DFT results

At the r2SCAN on r2SCAN+rVV10 geometries level, a freestanding (101)-oriented Hf0.5Zr0.5O2 thin film 8 cation layers thick, cut from the ferroelectric orthorhombic Pca2_1 phase (P along c, Hf and Zr ordered on alternate planes, F⁻ adsorption on the positive side and F-for-O substitution on the negative side, 2 of each per 37 Å²) (remark: not checked against measurements; includes the effect of the field from its faces' net charge; the bare film is only metastable; it may have no barrier to the lower form; only metastable) shows a formation energy per surface charge pair from the bare film and HF, with H2O as byproduct (negative values are favorable) of -2.834 eV.
At the PBEsol on r2SCAN+rVV10 geometries level, a free-standing (001) film of 6 cation layers cut from polar orthorhombic (Pca21) ZrO2 (polar axis c, with 1 NH3 taken up on each face per 27 Å² cell, faces named by its polarization as cut) (remark: not checked against measurements; the film left that phase as it relaxed, and what it became depends on the search; rough, as the bare film leaves this phase) shows a ΔE per adsorbed NH3 with respect to the clean film (negative when adsorption is favored) of -1.136 eV.
At the r2SCAN+rVV10 level, a free-standing (011) film of 4 cation layers cut from polar orthorhombic (Pca21) HfO2 (polar axis c, with 1 × (OH⁻ added on the positive face and H⁺ added on the negative face) per 37 Å² cell) (remark: not checked against measurements; the bare film is only metastable) shows a H2O adsorption energy per pair of charges placed on the faces, relative to the clean slab (negative if exothermic) of -3.549 eV.
At the r2SCAN+rVV10 level, a free-standing θ-Al2O3(001) slab (C2/m) with 6 cation layers (each face with 2 O swapped for 2 F apiece per 34 Å² cell, 2 × 1 lateral supercell, indexing cell 11.8 × 2.9 × 5.6 Å) (remark: not checked against measurements) shows a reaction energy relative to the bare film per O replaced by 2 F, consuming HF and releasing H2O (negative if favorable) of -3.148 eV and an ionization potential change ΔI compared with the bare slab (bulk valence band top to vacuum level, both faces averaged) of 0.02 eV.